First-principles data

At the DFT-HSE06 level, Li on Hf's site in monoclinic HfO2 (P21/c) (net spin 1 μB at charge 0 and 0 μB at charge -1) (remark: the host also self-traps holes; such energies were too low in their lab check) shows a vertical photoionization energy (hole release from charge 0) of 3.11 eV.
According to DFT-r2SCAN, a defect pair of a substitutional boron dopant and a substitutional zinc dopant in elemental silicon-I (net spin 0 μB at charge -1 and 1 μB at charge -2) (remark: the pair isn't bound at some charges; such energies were too low in their lab check) has a vertical photoionization energy (electron release from charge -2) of 0.36 eV and a vertical emission energy if radiative (hole capture at charge -2) of 0.41 eV.
According to DD-r2SCAN, a sodium interstitial in low quartz (silicon dioxide) (net spin 0 μB at charge +1 and 1 μB at charge 0) (remark: one charge is never the lowest (negative U); such values missed their lab check) has a vertical photoionization energy (electron release from charge 0) of 4.96 eV and a vertical emission energy if radiative (hole capture at charge 0) of 5.62 eV.
At the HISS level, a tellurium substitutional on oxygen in monoclinic zirconium oxide (P2<sub>1</sub>/c) (on the O site with 3 Zr neighbours at a mean 2.09 Å, net spin 0 μB at charge +8 and 1 μB at charge +7) (remark: it has rearranged away from the named sites; one charge is never the lowest (negative U); an unsure charge correction; the host also self-traps holes; such values missed their lab check) shows a vertical photoionization energy (hole release from charge +8) of 4.92 eV.
At the DFT-r2SCAN level, a defect pair of a vacancy on the silicon sublattice and a fluorine interstitial in zinc blende Si<sub>0.5</sub>Ge<sub>0.5</sub> (an ordered alloy, net spin 2 μB at charge -1 and 1 μB at charge -2) (remark: the same atoms are lower as another defect; the spin is unsure; one charge would lose its carrier to a band; such energies were too low in their lab check) shows a vertical photoionization energy (electron release from charge -2) of 0.10 eV and a vertical emission energy if radiative (hole capture at charge -2) of 0.68 eV.
According to DD-r2SCAN, a gallium interstitial in wurtzite gallium(III) nitride (net spin 0 μB at charge +3 and 1 μB at charge +2) (remark: such values missed their lab check) has a vertical photoionization energy (electron release from charge +2) of 2.36 eV and a vertical emission energy if radiative (hole capture at charge +2) of 1.33 eV.
According to DFT-r2SCAN, Pt on Hf's site in HfZrO4 (Pc) (net spin 0 μB at charge -2 and 1 μB at charge -3, in a metastable form at charge -3) (remark: one charge is never the lowest (negative U); such energies were too low in their lab check) has a vertical photoionization energy (electron release from charge -3) of 1.85 eV.
According to HISS, a rhenium substitutional on silicon in beta-trisilicon tetranitride (net spin 2 μB at charge -5 and 1 μB at charge -6) (remark: an unsure charge correction; such values missed their lab check) has a vertical photoionization energy (electron release from charge -6) of 1.12 eV and a vertical emission energy if radiative (hole capture at charge -6) of 5.51 eV.